r²SCAN predicts that the (11-3) surface of ZrNi3Si2 in C2/m has a r2SCAN E_ads(H2S, molecular) of -0.97 eV.
r²SCAN predicts that the (001) surface of NbPd6Zn in P4/mmm has a r2SCAN E_ads(H2S, molecular) of -0.65 eV.
r²SCAN gives the La2Pd3Sn5 (101) surface in Ibam, No. 72 a r2SCAN E_ads(H2S, molecular) of -0.60 eV.
r²SCAN predicts that the PrPdIn5 (112) surface in P4/mmm, No. 123 has a r2SCAN E_ads(H2S, molecular) of -0.60 eV.
r²SCAN predicts that the orthorhombic PtSi (011) surface has a r2SCAN E_ads(H2S, molecular) of -0.37 eV.
r²SCAN predicts that the ScPd5Ge (001) surface in P4/mmm, No. 123 has a r2SCAN E_ads(H2S, molecular) of -0.34 eV.
r²SCAN predicts that the Pd2Pt5Zn (114) surface in I4/mmm, No. 139 has a r2SCAN E_ads(H2S, molecular) of -0.86 eV.
r²SCAN predicts that the W2Ni3Si (11-20) surface in P6_3/mmc, No. 194 has a r2SCAN E_ads(H2S, molecular) of -1.06 eV.